Formula	Space group	System	Theory	Remark	Shear strain (engineering) at peak stress [%]
Ti	P63/mmc	in shear on (0001) along [2-1-10], other stresses relaxed	r²SCAN	not checked against measurements; in r2SCAN the structure is unstable, or nearly so, even before it's strained; sensitive to the electronic smearing; earlier instabilities weren't tested	17.5
hexagonal SiC	P63mc	4H polytype, pure shear stress on the (0001) plane in the [1-100] direction	r²SCAN	not checked against measurements	28.9